Computed values

- wurtzite MgO [P63mc, hexagonal], sheared by +3.6% between the [1-100] and [0001] axes: DFT-PBE effective mass of electrons 0.34 m_e
- Ag2 Ge1 In2 S6 [Cc, monoclinic], sheared by +1.12% between the [010] and [001] axes: RPBE theoretical direct band gap 0.992 eV; vs experiment: unstrained Ag2 Ge1 In2 S6 (Cc): optical gap 1.96 eV (single crystal, 300 K, at fixed absorption level 300 cm-1, optical transmission)
- LaYSc2O6 [Cm], +1.5% uniaxial strain along [100]: DFT-PBEsol elastic strain energy 1.017 meV per atom, σ (uniaxial, tension positive) 1.854 GPa
- K2 Nb1 O6 Ta1 [R-3m, rhombohedral]: DFT (LDA) effective mass of electrons 0.38 m_e
- Cr1 N3 Ti2 [C2/m, monoclinic]: vdW-DF-cx DOS near EF (about ±0.4 eV) 0.451 states/eV per atom, near-EF spin polarization -8.80 %, maximum spin magnetic moment on a single atom 1.619 μ_B
- Ga1 Mn1 [Pm-3m, cubic]: DFT-PBE (remark: not the ground state) density 7.279 g/cm^3, mean nearest-neighbour distance 2.643 angstrom, a 3.052 angstrom, mean bond length between the Ga site and its 12 nearest neighbours 2.780 angstrom
- Hf1 O8 Si2 Sn1 [Pm, monoclinic], (001)-plane biaxial strain: +3%, cell clamped out of plane: DFT-PBEsol hole conductivity effective mass (directional harmonic mean) 1.757 m_e, average in-plane stress (tensile positive) 14.30 GPa
- Al1 As1 In2 P2 [Imm2, orthorhombic], with the lattice vectors of In2GaP2As: PBE0@PBE theoretical direct band gap 2.351 eV
- Mo1 Ni2 Sn1 [Fm-3m, cubic]: DFT-PBEsol a 6.052 angstrom, density 9.948 g/cm^3, mean nearest-neighbour distance 2.621 angstrom, shortest Ni–neighbor distance in the first coordination shell 2.621 angstrom, longest Ni bond length in the first coordination shell 2.621 angstrom
- C1 N2 Ta3 [Amm2, orthorhombic]: DFT-PBEsol volume per atom 11.5 Å^3/atom
- orthorhombic BaTiO3: DFT-r2SCAN theoretical direct band gap 2.972 eV; vs experiment: BaTiO3 (tetragonal, P4mm): smallest direct gap 3.13 eV (single crystal, 298 K, from k^2 extrapolation, optical absorption edge)
- Pd4 Si3 V2 [Amm2, orthorhombic]: DFT-r2SCAN formation energy -0.42 eV atom⁻¹
- Ag5 Br1 Cl4 [C2/m, monoclinic], biaxially strained by -1.5% in the (001) plane: DFT-PBEsol volume per atom 20.6 Å^3/atom
- M'-YTaO4 [P2/c, monoclinic], biaxially strained by +3% in the (100) plane: DFT-PBE effective mass of electrons 1.92 m_e
- Al1 Ga1 P2 [P-4m2, tetragonal], [100] axis strained uniaxially by -0.75%: CHGNet 0.3.0 (machine-learned potential) volume per atom 20.9 Å^3/atom
- Tl3AsS3 [R3m], +4.5% shear strain between [0001] and [11-20]: WC hole conductivity effective mass (directional harmonic mean) 0.346 m_e
- Ge1 H4 [Cmcm, orthorhombic]: DFT-r2SCAN DOS near EF (about ±0.2 eV) 0.143 states/eV per atom
- Hg1 Mg5 S1 Se3 Te2 [Cm, monoclinic], biaxially strained by -2.4% in the (100) plane: DFT-PBEsol effective mass of electrons 0.16 m_e
- kesterite-type Cu2ZnSnS4: DFT-HSE06 theoretical direct band gap 1.317 eV
- Co1 Cu1 S2 [P-6m2, hexagonal]: DFT (LDA) net spin moment 0.38 Bohr magnetons per atom
- Al2 Hf1 O6 Sr1 [P4/mmm, tetragonal]: DFT-PBE formation energy -2.87 eV atom⁻¹
- Eu3 Ga1 O1 [Pm-3m, cubic]: PW91 maximum spin magnetic moment on a single atom 7.228 μ_B
- CuPt-ordered In2PAs [R3m]: PBE+D3(BJ) formation energy -0.19 eV atom⁻¹
- Nb1 Ni6 V1 [C2/m, monoclinic]: DFT-PBEsol formation energy -0.29 eV atom⁻¹
- Hf3Nb4C3N4 [Cm], -1% uniaxial strain along [010]: SevenNet-l3i5 (machine-learned potential) volume per atom 11.6 Å^3/atom
- C1 N2 V6 [P312, trigonal]: DFT (LDA) DOS near EF (about ±0.2 eV) 0.501 states/eV per atom
- Al3 As1 P1 Sb1 [P3m1, trigonal]: PET-OMat-S (machine-learned potential) C44 31.65 GPa, νH 0.260, empirical-model Hv 5.422 GPa, longitudinal sound velocity vl (polycrystalline) 5.654 km/s, transverse acoustic velocity vT in polycrystalline form 3.220 km/s, Debye temperature ΘD from the average sound velocity 366.1 K
- In4Se3S [P3m1]: PBE+D3(BJ) C13 14.51 GPa, C33 36.79 GPa, C44 11.14 GPa
- 10H-ZnS, biaxially strained by +0.8% in the (0001) plane: DFT-PBE hole conductivity effective mass (directional harmonic mean) 0.395 m_e, elastic strain energy 1.000 meV per atom, average in-plane stress (tensile positive) 1.144 GPa; vs experiment: unstrained ZnS (phase not stated): hole mass 0.59 m_e
- N5 Ti3 Zr2 [R-3m, rhombohedral], (0001)-plane biaxial strain: +1%, cell clamped out of plane: PET-MAD-S 1.6 (machine-learned potential) elastic strain energy 3.408 meV per atom, average in-plane stress (tensile positive) 5.030 GPa
- Hf1 O4 Ti1 [Pmn21, orthorhombic]: DFT (LDA) theoretical direct band gap 3.427 eV
- ε-FeSi [P213, cubic]: DFT-PBEsol (remark: doubtful: the gap is so narrow that the bands may be crossed or inverted) theoretical energy gap 0.13 eV; vs experiment: band gap 0.05 eV (B20, at low temperature, approximate)